Computed values

When YNb2Fe9 (R-3m, rhombohedral) is calculated with r2SCAN meta-GGA, the V/N is 14.0 Å3/atom.
When Ca2AgAtO6 (R3, rhombohedral) is calculated with r2SCAN meta-GGA, the V/N is 14.4 Å3/atom.